DFT results

Formula & Symmetry & Case & Method & Remark & Result \\
\hline
Ra2SrSe3 & P-3m1 & Sr vacancy, in the growth that favours it most & r2SCAN+rVV10 with HSE06 band edges & - & formation energy with the Fermi level at midgap 1.54 eV \\
mazorite (Ba$_3$(PO$_4$)$_2$) & - & $\mathrm{H_{i}}$, in the growth that favours it most & r2SCAN with HSE06 band edges & - & defect formation energy ΔH$_D$,q (q = +1, E$_F$ = E$_V$) -2.08 eV; defect formation energy ΔH$_D$,q (q = 0, E$_F$ = E$_V$) 3.57 eV; defect formation energy ΔH$_D$,q (q = -1, E$_F$ = E$_V$) 7.42 eV \\
ZrSeS & P63mc & - & HSE06 & - & computed band gap energy E$_g$ of the free-standing monolayer 1.47 eV \\
3C-SiC & - & $\mathrm{Fe_{i}}$ migration, 2+ charge state & r2SCAN & At the highest saddle the closed shell isn't the lowest electronic state; If the spin changes on the way, to 4 unpaired electrons, the barrier in r2SCAN could be as low as 2.76 eV; If the spin changes on the way, to 4 unpaired electrons, the barrier in HSE06 could be as low as 2.55 eV; If the spin changes on the way, to 2 unpaired electrons, the barrier in r2SCAN in the smaller cell could be as low as 2.86 eV; this method missed its lab check & 3D migration barrier 3.44 eV \\
NiPdF$_6$ & #148 & neutral $\mathrm{Vac_{Ni}}$, Ni-rich & r2SCAN+U & - & formation enthalpy 7.83 eV \\
Cd$_2$ZnS$_3$ & #44 & $\mathrm{Vac_{Zn}}$, in the growth that favours it most & r2SCAN with HSE06 band edges & further charges may be stable & defect formation energy ΔH$_D$,q (q = +4, E$_F$ = E$_V$) 1.42 eV; defect formation energy ΔH$_D$,q (q = +3, E$_F$ = E$_V$) 1.38 eV; defect formation energy ΔH$_D$,q (q = +2, E$_F$ = E$_V$) 1.22 eV; defect formation energy ΔH$_D$,q (q = +1, E$_F$ = E$_V$) 2.28 eV; defect formation energy ΔH$_D$,q (q = 0, E$_F$ = E$_V$) 2.61 eV; defect formation energy ΔH$_D$,q (q = -1, E$_F$ = E$_V$) 3.22 eV \\
NiVTe4 & P2/m & - & r2SCAN+rVV10 & - & Fermi-level DOS including spin-orbit effects 0.37 per eV per atom \\
rock-salt PbTe & #225 & $\mathrm{Te_{i}}$ & r2SCAN+rVV10 with HSE06 band edges & further charges may be stable & (0/2+) CTL above the VBM 0.19 eV; (0/2+) CTL below the CBM 0.95 eV \\
Ca$_3$AlSb$_3$(100) slab & #62 & outermost layer Sb, subsurface Ca & r2SCAN+rVV10 & - & displacement of surface antimony atoms away from the middle of the slab -0.01 angstrom \\
Zr$_3$SiO$_8$ & #121 & $\mathrm{N_{O}}$, site 8i at 0.2 0.2 0.42, in the growth that favours it most & r2SCAN with HSE06 band edges & - & formation energy with the Fermi level at midgap 1.41 eV \\
Y6CrGe2S14 & P1 & (010) surface, ending in S over S and Y, from the bulk band edges & r2SCAN & - & conduction band minimum below the vacuum level 3.76 eV \\
Cu$_2$Zn$_{0.25}$Co$_{0.75}$GeS$_4$ & #121 & random solid solution & r2SCAN & - & atomic volume 18.2 Å³/atom \\
Ti$_2$Ir$_2$BiAs & #6 & $\mathrm{Vac_{Ir}}$, site 1a at 0.74 0 0.01 & r2SCAN with HSE06 band edges & - & no. of unpaired electrons for defect charge +1 0.00; no. of unpaired electrons for defect charge 0 1; no. of unpaired electrons for defect charge -1 2; no. of unpaired electrons for defect charge -2 3 \\
MgNb2S4 & Pnnm & (130) surface, ending in S over S and 2 Nb & r2SCAN & - & half the trace of the surface stress tensor (tensile positive) 1.7 N/m \\
AgMg2InSe4 & I-42m & Ag vacancy, in the growth that favours it most & r2SCAN+rVV10 with HSE06 band edges & further charges may be stable & formation energy with the Fermi level at midgap 0.60 eV \\
AcBi3S6 & P21/m & Pb on Bi's site, site 2e at 0.06 0.25 0.16, in the growth that favours it most & r2SCAN+rVV10 with HSE06 band edges & - & formation energy with the Fermi level at midgap 0.31 eV \\
Pb$_2$Ti$_3$O$_8$ & #12 & $\mathrm{Pb_{Ti}}$, site 4h at 0 0.26 0.5, in the growth that favours it most & r2SCAN+rVV10 with HSE06 band edges & further charges may be stable & defect formation energy ΔH$_D$,q (q = 0, E$_F$ = E$_V$) 1.65 eV; defect formation energy ΔH$_D$,q (q = -1, E$_F$ = E$_V$) 3.17 eV; defect formation energy ΔH$_D$,q (q = -2, E$_F$ = E$_V$) 3.96 eV \\
3R-CuGaO$_2$(01$\bar{1}$2) slab & - & outermost layer O, subsurface CuGa & r2SCAN & - & displacement of surface oxygen atoms away from the middle of the slab -0.02 angstrom \\
Sr$_3$Sc$_2$O$_6$ & #139 & - & r2SCAN & - & formation energy from the elements -3.37 eV/atom \\
Rb3AuPb4 & Pmmn & (100) surface, ending in Pb over Rb3AuPb2, from the bulk band edges & HSE06 & - & conduction band minimum below the vacuum level 2.74 eV \\
Bi$_2$Se$_3$(100) slab & #12 & outermost layer Se, subsurface Bi and Se, from the bulk band edges & HSE06 & - & conduction band minimum below the vacuum level 4.88 eV \\
ordered GaSb$_{0.75}$As$_{0.25}$ & #215 & $\mathrm{Ga_{i}}$ migration, ion charge: 3, path: the easiest & r2SCAN+rVV10 on a learned potential's paths & - & barrier height for migration 1.26 eV \\
Ba2SeS & R-3m & F on Se's site & HSE06 & further charges may be stable & (0/+) CTL above the VBM 2.87 eV; (0/+) CTL below the CBM 0.04 eV \\
Al$_8$Si(110) slab & #139 & outermost layer 3 Al, subsurface 3 Al & r2SCAN & - & WF 4.36 eV \\
LuAsO$_4$(110) slab & #141 & outermost layer 2 O, subsurface LuAs & r2SCAN & - & displacement of surface oxygen atoms away from the middle of the slab 0.06 angstrom \\
C$_{16}$H$_6$Cu$_2$N$_{16}$ & #14 & - & r2SCAN+rVV10 & - & formation energy from the elements 0.24 eV/atom \\
ordered AuIn$_{0.5}$Ga$_{0.5}$(100) slab & #11 & outermost layer 2 Au, subsurface In & r2SCAN & - & specific surface energy 0.62 J/m2 \\
Zr$_5$AlSn$_3$(10$\bar{1}$1) slab & #193 & outermost layer Zr, subsurface Al & r2SCAN & - & WF 3.73 eV \\
In3AlP4 & P-43m & P on Al's site & r2SCAN with HSE06 band edges & - & (+/2+) CTL above the VBM 1.08 eV; (+/2+) CTL below the CBM 0.92 eV; (0/+) CTL above the VBM 1.23 eV; (0/+) CTL below the CBM 0.77 eV; (-/0) CTL above the VBM 1.89 eV; (-/0) CTL below the CBM 0.11 eV \\
Cu2ZnSiSe3S & Cm & (001) surface, ending in half a plane of Cu over 2 Se, from the bulk band edges & r2SCAN & - & conduction band minimum below the vacuum level 3.57 eV \\
Ho2Cu2In & P4/mbm & (110) surface, ending in half a plane of In over Ho & r2SCAN & - & displacement of surface indium atoms away from the middle of the slab -0.19 angstrom \\
Co5Si & Pmmn & (130) surface, ending in Co5Si over Co5Si & r2SCAN & - & displacement of surface silicon atoms away from the middle of the slab 0.07 angstrom \\